First-principles data

When Pd incorporated on the Zn sublattice (Pd_Zn) in MgZn3Se4 (No. 215) (ordered alloy) is calculated with HSE06, the minimum Pd–Se interatomic distance in charge state +1 is 2.47 Å, the distance of the Pd atom from the lattice site, charge +1 is 0.01 Å, the minimum Pd–Se interatomic distance in charge state 0 is 2.49 Å, the distance of the Pd atom from the lattice site, charge 0 is 0.15 Å, the minimum Pd–Se interatomic distance in charge state -1 is 2.50 Å and the distance of the Pd atom from the lattice site, charge -1 is 0.15 Å. We ran r²SCAN on Pd incorporated on the Zn sublattice (Pd_Zn) in ZnSe and found that its minimum Pd–Se interatomic distance in charge state 0 is 2.50 Å, its distance of the Pd atom from the lattice site, charge 0 is 0.19 Å, its minimum Pd–Se interatomic distance in charge state -1 is 2.51 Å and its distance of the Pd atom from the lattice site, charge -1 is 0.05 Å. We ran DD-RSH-CAM on Pd incorporated on the Zn sublattice (Pd_Zn) in MgZnSe2 (No. 115) (ordered alloy) and found that its minimum Pd–Se interatomic distance in charge state -2 is 2.42 Å and its distance of the Pd atom from the lattice site, charge -2 is 1.06 Å. We ran HSE06 on Pd incorporated on the Mg sublattice (Pd_Mg) in MgZn7Se8 (No. 216) (ordered alloy) and found that its minimum Pd–Se interatomic distance in charge state +1 is 2.47 Å, its distance of the Pd atom from the lattice site, charge +1 is 0.03 Å, its minimum Pd–Se interatomic distance in charge state 0 is 2.48 Å, its distance of the Pd atom from the lattice site, charge 0 is 0.13 Å, its minimum Pd–Se interatomic distance in charge state -1 is 2.48 Å and its distance of the Pd atom from the lattice site, charge -1 is 0.06 Å.